DFT results

crystal, symmetry, case, functional, remark, electron band mass [m0], lab value
SnSi4O9, C2, at 3 GPa, HSE06 hybrid DFT, doubtful, 1.36, -
ZrSnS2Se2, No. 156, (0001)-plane biaxial strain: -2.4%, r²SCAN+D3(BJ), -, 0.42, -
cubic PbHfO3, Pm-3m, -, r2SCAN meta-GGA, -, 0.29, -
orthorhombic KAlO2, -, (001)-plane biaxial strain: -1.6%, r²SCAN+rVV10, -, 0.43, -
Rb4CdAs2, R-3m, -, HSE06 hybrid DFT, -, 0.25, -
CsKI2O6, No. 6, (001)-plane biaxial strain: +1.5%, r2SCAN meta-GGA, -, 0.62, -
Mg2Cd2S2SeTe, Amm2, -, GGA-PBEsol, -, 0.16, -
BaBi2O4, No. 227, -, GGA-PBEsol, -, 0.41, -
HfTe2I2, No. 2, -, r²SCAN+D3(BJ), doubtful, 1.02, -
PbGe3O8, No. 12, "+1.6% strain along the [010] axis, no transverse cell relaxation", r2SCAN meta-GGA, -, 0.17, -
Ca3HfTiO7, I4mm, -, HSE06 hybrid DFT, -, 0.67, -
AgCdSbS4, No. 82, -, r2SCAN meta-GGA, -, 0.30, -
MgTiIrAl, No. 216, -, GGA-PBEsol, -, 0.81, -
SiO2, No. 9, -, HSE06 hybrid DFT, -, 0.57, "SiO2 (amorphous): electron mass = 0.5 m_e (film, tunnelling effective mass, thermally grown thin oxide, Fowler-Nordheim tunnelling)"
BaCdAsF, P4/nmm, +1.5% uniaxial strain along [001], GGA-PBEsol, -, 0.25, -
Mg2P2O7, No. 14, in the unit cell of Fe2P2O7, SCAN, -, 0.46, -